First-principles data

Q: What does r2SCAN give for the Co$_3$Ti$_2$Ge(10-10) surface (space group P6$_3$/mmc, #194) (4.2 Å film)?
A: The surface energy per unit area is 2.74 J/m².

Task: estimate the HSE12s result for the PdFe$_4$Hf$_5$(110) surface (space group P4/mmm, #123) (8.7 Å film) (remark: doubtful: it includes the strain energy of another functional's geometry).
Answer: surface energy per unit area 2.63 J/m²

Task: estimate the r2SCAN+D4 result for the (110) surface of La2Si2O7 (space group C2/m) (17.0 Å film).
Answer: surface energy per unit area 0.98 J/m²

Q: What does PBEsol give for the Hg$_3$CdSe$_2$Te$_2$(11-20) surface (space group R3m, #160) (11.2 Å film)?
A: The surface energy per unit area is 0.19 J/m².

Task: estimate the r2SCAN result for the Pt$_5$Co$_3$(110) surface (space group P4/mmm, #123) (5.7 Å film) (remark: doubtful: it includes the strain energy of another functional's geometry).
Answer: surface energy per unit area 2.18 J/m²

Q: What does PBEsol give for the lead selenide(11-20) surface (space group P6$_3$/mmc, #194) (8.4 Å film)?
A: The surface energy per unit area is 0.34 J/m².

Task: estimate the MS1 result for the AgPd$_5$(110) surface (space group P4/mmm, #123) (11.7 Å film) (remark: doubtful: it includes the strain energy of another functional's geometry).
Answer: surface energy per unit area 1.59 J/m²

Q: What does SevenNet-l3i5 (machine-learned potential) give for the AlNiCa(010) surface (space group Pbcm, #57) (11.2 Å film)?
A: The surface energy per unit area is 1.18 J/m².

Task: estimate the HSE06 result for the (001) surface of Y4CoPd (space group C2/c) (7.6 Å film) (remark: doubtful: it includes the strain energy of another functional's geometry).
Answer: surface energy per unit area 0.98 J/m²

Q: What does HISS give for the Zn$_2$CdS$_2$Te(11-20) surface (space group P3m1, #156) (6.1 Å film) (remark: doubtful: it includes the strain energy of another functional's geometry)?
A: The surface energy per unit area is 0.37 J/m².

Task: estimate the HSEsol result for the (110) surface of Ca5Mg4Y (space group P4/mmm) (5.5 Å film) (remark: doubtful: it includes the strain energy of another functional's geometry).
Answer: surface energy per unit area 0.55 J/m²

Task: estimate the r2SCAN result for the Al$_2$Ru(101) surface (space group I4/mmm, #139) (5.9 Å film).
Answer: surface energy per unit area 2.49 J/m²

Q: What does HSE06 give for the Ga$_4$Cu$_4$Sr(101) surface (space group I4/m, #87) (7.9 Å film) (remark: doubtful: it includes the strain energy of another functional's geometry)?
A: The surface energy per unit area is 1.00 J/m².

Task: estimate the HSE06 result for the NH$_4$At(110) surface (space group P-43m, #215) (15.4 Å film).
Answer: surface energy per unit area 0.12 J/m²

Q: What does LDA give for the (001) surface of CaNiSi2 (space group Cmcm) (7.8 Å film) (remark: doubtful: it includes the strain energy of another functional's geometry)?
A: The surface energy per unit area is 1.51 J/m².

Q: What does HSE06 give for the SnCaF$_6$(001) surface (space group Fm-3m, #225) (12.7 Å film)?
A: The surface energy per unit area is 0.33 J/m².